DFT results

Task: estimate the r2SCAN+rVV10 result for FeBa₂SbS₅ (space group #62).
Answer: minimum iron–sulfur bond distance d_min 2.20 angstrom, minimum antimony–sulfur bond distance d_min 2.44 angstrom and minimum barium–sulfur bond distance d_min 3.24 angstrom

Task: estimate the hybrid DFT (HSE06) result for InTeSe (space group #14).
Answer: electronic dielectric constant 11.6, refractive index (RI) 3.40, linear birefringence 1.085, below-bandgap Fresnel reflectance 0.297 and electronic dipole polarizability 17.1 Å³ per formula unit

Q: What does r2SCAN + SOC give for Al₂Zn₃Te₆ (space group #146)?
A: The undoped Seebeck coefficient at 900 K in the density-of-states scattering model is 481 uV/K.

Q: What does r2SCAN+U give for CaFe4O6 (space group Cmcm)?
A: The rms vibrational amplitude of O in the a direction at 298 K is 0.076 angstrom, the root mean square displacement (RMSD) of O along the crystallographic b axis at 298 K is 0.078 angstrom and the rms thermal displacement of O atoms parallel to c at 298 K is 0.078 angstrom.

Q: What does r2SCAN and r2SCAN+rVV10 give for BeZnTe₂ (space group #33)?
A: The refractive index for light polarized along the a axis is 2.680, the n_b is 2.701 and the index of refraction for c-polarized light is 2.727.

Task: estimate the r2SCAN+rVV10 and r2SCAN result for YBiSe3 (space group R3m) (remark: signs depend on the cell's orientation).
Answer: piezoelectric constant e15 0.27 C m⁻², piezoelectric constant e22 0.61 C m⁻², piezoelectric constant e31 0.42 C m⁻² and piezoelectric constant e33 0.61 C m⁻²

Task: estimate the r2SCAN + SOC result for hole transport in ordered ZnGe₀.₅Si₀.₅P₂ (space group #82).
Answer: Seebeck coefficient (1e+18 cm⁻³ doping, 600 K) 632 uV/K, Seebeck coefficient (1e+19 cm⁻³ doping, 600 K) 435 uV/K, Seebeck coefficient (1e+20 cm⁻³ doping, 600 K) 247 uV/K and Seebeck coefficient (1e+21 cm⁻³ doping, 600 K) 93 uV/K

Task: estimate the DFT (r2SCAN) result for HfZr2Pd4Sb4 (space group I-42m).
Answer: rms thermal displacement of Hf atoms parallel to c at 298 K 0.070 angstrom, √⟨u_⊥c²⟩ of Hf at 298 K 0.071 angstrom, rms thermal displacement of Zr atoms parallel to c at 298 K 0.071 angstrom, √⟨u_⊥c²⟩ of Zr at 298 K 0.071 angstrom, rms thermal displacement of Pd atoms parallel to c at 298 K 0.078 angstrom and √⟨u_⊥c²⟩ of Pd at 298 K 0.077 angstrom

Task: estimate the r2SCAN + SOC result for holes in NiHg4 (space group Im-3m) (remark: The undoped crystal's own electrons and holes change the coefficient by 10 μV/K or more up to 10²¹ per cm³ at 300 K, up to 10²¹ at 600 K and up to 10²¹ at 900 K, and the second set's often at heavier doping and lower temperature too. Those values hang on the overlap, and on giving electrons and holes the same relaxation time).
Answer: Seebeck coefficient (1e+18 cm⁻³ doping, 300 K) 2 uV/K, Seebeck coefficient (1e+19 cm⁻³ doping, 300 K) 2 uV/K, Seebeck coefficient (1e+20 cm⁻³ doping, 300 K) 2 uV/K and Seebeck coefficient (1e+21 cm⁻³ doping, 300 K) 0 uV/K

Task: estimate the r2SCAN + SOC result for conduction-band electrons in Al₂TeS₂ (space group #109).
Answer: maximum S²σ/τ at 300 K for abs(S) ≥ 100 μV/K 20 ×10¹⁰ W/(m K² s)

Q: What does DFT (r2SCAN) give for La₅O₂NS₄ (space group #12) (T = 300 K)?
A: The median phonon mean free path for heat conduction is 42 nm, the median group speed of heat-conducting phonon modes is 2.5 km/s and the thermal-conductivity-weighted median phonon lifetime is 14 ps.

Task: estimate the DFT (r2SCAN) result for SnMgP₂ (space group #122).
Answer: NLO coefficient d_powder 47.9 pm/V, maximum SHG coefficient d for parallel pump and harmonic polarizations 65.5 pm/V and Miller coefficient 0.131 pm/V

Task: estimate the r2SCAN+rVV10 and r2SCAN result for CdHgS₂ (space group #156).
Answer: frequency of the strongest IR mode 193 cm-1, integrated intensity of the strongest infrared absorption band 697 km/mol, total integrated IR intensity 1338 km/mol and highest polar LO phonon frequency 297 cm-1

Q: What does HSE06 + SOC give for conduction-band electrons in PdPbO₂ (space group #74)?
A: The Seebeck coefficient (1e+18 cm⁻³ doping, 600 K) is -643 uV/K, the Seebeck coefficient (1e+19 cm⁻³ doping, 600 K) is -446 uV/K, the Seebeck coefficient (1e+20 cm⁻³ doping, 600 K) is -254 uV/K and the Seebeck coefficient (1e+21 cm⁻³ doping, 600 K) is -95 uV/K.

Task: estimate the r2SCAN + SOC result for hole transport in Cr₃Nb₃C (space group #227) (remark: The undoped crystal's own electrons and holes change the coefficient by 10 μV/K or more up to 10²¹ per cm³ at 300 K, up to 10²¹ at 600 K and up to 10²¹ at 900 K, and the second set's often at heavier doping and lower temperature too. Those values, of which some even have their sign reversed, hang on the overlap, and on giving electrons and holes the same relaxation time. r2SCAN can close a real gap. HSE06 gives these bands no gap).
Answer: Seebeck coefficient (1e+18 cm⁻³ doping, 600 K) -16 uV/K, Seebeck coefficient (1e+19 cm⁻³ doping, 600 K) -16 uV/K, Seebeck coefficient (1e+20 cm⁻³ doping, 600 K) -14 uV/K and Seebeck coefficient (1e+21 cm⁻³ doping, 600 K) 8 uV/K

Task: estimate the HSE06 + SOC result for hole transport in KBe₂BO₃F₂ (space group #167).
Answer: Seebeck coefficient (1e+18 cm⁻³ doping, 600 K) 781 uV/K, Seebeck coefficient (1e+19 cm⁻³ doping, 600 K) 583 uV/K, Seebeck coefficient (1e+20 cm⁻³ doping, 600 K) 384 uV/K and Seebeck coefficient (1e+21 cm⁻³ doping, 600 K) 188 uV/K